Simulation summary

When Ba2O5Sb2 (space group No. 14) is calculated with PBEsol, the minimum optical phonon frequency ω_min at the Γ point (imaginary modes negative) is 37.11 cm-1, the average high-frequency dielectric constant is 5.301 and the polarization-averaged long-wavelength refractive index is 2.302.